| Crystal | Symmetry | Case | Method | Remark | Result |
|---|---|---|---|---|---|
| CoTi | No. 221 | C_i center, in 1 bar CH4 + 1 bar H2, provided no compound precipitates | RPBE on rescaled r2SCAN geometries | not checked against measurements; run without spin, though r2SCAN and PBEsol would make the crystal ferromagnetic; beyond the dilute limit, so only a formal value | common logarithm of the equilibrium C-to-host atom ratio in solid solution at 100 °C 2.2; common logarithm of the equilibrium C-to-host atom ratio in solid solution at 400 °C 3.6; common logarithm of the equilibrium C-to-host atom ratio in solid solution at 800 °C 4.4 |
| non-crystalline In-Zn oxide of metal composition In:Zn = 1:2 | - | O atom (bonded to 4 Zn at 1.83 to 2.13 Å), quenched structure 6, no defects | LAK on r2SCAN geometries | such values missed their lab check; a learned potential made the glass | ¹⁷O quadrupolar coupling constant C_Q 2.17 MHz |